Calculated properties

compound & space group & system & theory & remark & formation energy [eV] \\
\hline
Hf$_{2}$TaIr & P4/mmm, #123 & neutral point defect Ta$_{\mathrm{Ir}}$, 32-atom cell, from the pure elements & rev-vdW-DF2 & doubtful: it includes the strain energy of another functional's geometry & 2.58 \\